First-principles data

The (0001) surface plane of hexagonal Ba<sub>3</sub>MnN<sub>3</sub> [P6<sub>3</sub>/m, #176] (film thickness 13.6 Å) was studied in BLYP, where its net moment equals 0.12 μB per atom.
The S<sub>I</sub> defect in orthorhombic Cr<sub>2</sub>Se<sub>2</sub>ClI [Pmm2, #25] (1-in-4 replacement) was studied in DFT-HSE06 (remark: doubtful: it includes the strain energy of another functional's geometry), where its substitution energy equals 0.99 eV.
Within DFT-r2SCAN, the (11-20) surface plane of rhombohedral InGaZnO<sub>4</sub> (IGZO) [R3m, #160] (film thickness 5.0 Å) is found to have an electron affinity of 4.44 eV.
Within DFT-r2SCAN, orthorhombic BaCd [Pmma, #51] is found to have a volume of 38.0 Å³ per atom.
Within AM05, the Bi<sub>Sb</sub> defect in cubic AuSnSb [F-43m, #216] (1-in-8 replacement) is found to have a density of states within about 0.4 eV of the Fermi level of 0.378 states/eV per atom.
Within r²SCAN+SOC, TiTaSb [I4/mmm] is found to have a density of states within about 0.4 eV of the Fermi level of 0.584 states/eV per atom.
Within PBEsol+DMFT, SrCo2Ga2 [I4/mmm] is found to have a calculated band gap of 0.00 eV.
Within DFT (LDA), W substituting for Al (11-fold site) in Pt2Al3 [P-3m1] (1 in 27) is found to have a density of states within about 0.4 eV of the Fermi level of 0.241 states/eV per atom.
Within DFT-PBEsol, Ni substituting for Fe (next to 2 Al and 12 Fe) in Fe3Al [P4/mmm] (1 in 24) is found to have a substitution energy of 0.27 eV.
The (100) surface of Zr3Al2 [P42/mnm] (7.6 Å film) was studied in DFT-r2SCAN, where its mean distance to the nearest neighbour equals 2.789 Å, its distance between the film's outermost nuclei equals 6.502 Å and its shortest distance between two atoms equals 2.658 Å.
Within r²SCAN+rVV10, rhombohedral Hf<sub>2</sub>ZrS<sub>3</sub>Se<sub>3</sub> [R3, #146] is found to have a lattice constant a of 6.415 Å and a lattice constant c of 18.13 Å.
Within DFT-r2SCAN, ScAl3Ir2CoNi [Cm] is found to have a volume of 13.4 Å³ per atom.
Within DFT-HSE06, monoclinic Zn<sub>3</sub>HgSe<sub>4</sub> [Cm, #8] is found to have a calculated band gap of 1.47 eV.
Within DFT-PBEsol, the Vac<sub>Ba</sub><sup>0</sup> defect in tetragonal BaPt<sub>2</sub>Ga<sub>2</sub> [P4/nmm, #129] (supercell size: 30 atoms, reference: pure elements) is found to have a defect formation energy of 3.46 eV.
Within DFT-PBEsol, the Se<sub>Sb</sub> defect (site 1 of 3) in triclinic Ga<sub>7</sub>As<sub>4</sub>Sb<sub>3</sub> [P1, #1] (1-in-6 replacement) (remark: doubtful) is found to have a substitution energy of -0.29 eV.
Within DFT-r2SCAN, the Fe<sub>Co</sub> defect (site 2 of 2) in monoclinic Co<sub>3</sub>Se<sub>4</sub>O<sub>10</sub>Cl<sub>2</sub> [C2/m, #12] (1-in-6 replacement) is found to have a calculated widest gap near the Fermi level of 1.253 eV and a calculated gap between filled and empty levels of 0.322 eV.
triclinic Sn<sub>2</sub>Ge<sub>5</sub>Si [P1, #1] was studied in DFT-r2SCAN, where its lattice constant a equals 4.159 Å, its lattice constant b equals 7.175 Å, its lattice constant c equals 7.213 Å, its density equals 5.141 g/cm³, its mean distance to the nearest neighbour equals 2.480 Å and its mean distance from Si to its 4 nearest neighbours equals 2.479 Å.
Within DFT-r2SCAN, BaPtZn [P-6m2] is found to have a lattice constant a of 4.420 Å, a lattice constant c of 4.627 Å, a density of 8.438 g/cm³, a mean distance to the nearest neighbour of 2.849 Å and a shortest distance between two atoms of 2.552 Å.
Within HISS+SOC, the (010) surface plane of monoclinic AgCdAlTe<sub>3</sub> [Cm, #8] (film thickness 8.9 Å) is found to have a calculated smallest direct gap of 2.483 eV.
The P<sub>O</sub> defect (4-fold site) in orthorhombic lanthanum titanium trioxide [Pnma, #62] (1-in-24 replacement) was studied in DFT-r2SCAN, where its substitution energy equals 5.32 eV.
The Ga<sub>Zn</sub> defect in tetragonal LaPdZnGe<sub>2</sub> [I-4m2, #119] (1-in-5 replacement) was studied in PET-OMat-S (machine-learned potential), where its substitution energy equals 0.19 eV.
Ba2AuN(11-20) [R3m, no. 160] (film thickness 6.0 Å) was studied in r²SCAN+D4, where its electron affinity equals 1.89 eV.
Within PET-OMat-S (machine-learned potential), hexagonal TiCoAl [P-62m, #189] is found to have a volume of 13.8 Å³ per atom.
The (001) surface of MnAu2Ag6 [C2/m] (12.1 Å film) was studied in DFT-PBEsol, where its work function equals 4.46 eV.
A nanosheet of tetragonal YBiO<sub>2</sub>I<sub>2</sub> [P4mm, #99] (layer count 3) was studied in HSE06+D3 (remark: doubtful), where its electron affinity equals 4.89 eV.
Within PET-OMat-S (machine-learned potential), tetragonal MnAuZn<sub>2</sub> [I-4m2, #119] is found to have a lowest optical phonon at the zone centre (negative if imaginary) of 110.6 cm⁻¹.
The (001) surface plane of orthorhombic Zn<sub>2</sub>ZrGe<sub>2</sub> [Cmcm, #63] (film thickness 7.6 Å) was studied in DFT-r2SCAN, where its work function equals 4.64 eV.
Within DFT-r2SCAN, Sc5ZrRh4 [P4/mmm] is found to have a calculated band gap of 0.00 eV.
The Vac<sub>Sb</sub><sup>0</sup> defect in orthorhombic In<sub>5</sub>Ga<sub>3</sub>P<sub>6</sub>Sb<sub>2</sub> [Fmm2, #42] (supercell size: 32 atoms, reference: pure elements) was studied in PET-OMat-S+D3(BJ) (machine-learned potential), where its defect formation energy equals 2.29 eV.
The Al<sub>Ru</sub><sup>0</sup> defect (next to 9 Al, 4 Cu and 1 Ru) in orthorhombic Ru<sub>3</sub>CuAl<sub>6</sub> [Amm2, #38] (supercell size: 30 atoms, reference: pure elements) was studied in AM05 (remark: doubtful: it includes the strain energy of another functional's geometry), where its defect formation energy equals 1.44 eV.
Within DFT-r2SCAN, the (110) surface plane of tetragonal MgLa<sub>2</sub> [P4/mmm, #123] (film thickness 10.6 Å) is found to have a work function of 3.04 eV.
Within DFT-HSE06, the (11-20) surface of Eu2O2S [P-3m1] (3.8 Å film) (remark: doubtful: differences from other cells or methods may come from unequal k-meshes, smearings or other settings) is found to have a largest spin moment on one atom of 5.941 μB.